IrNi5 [Cmmm, #65] / HSE06 hybrid DFT (remark: doubtful: the cell isn't fully relaxed) / computed bandgap energy 0.0 eV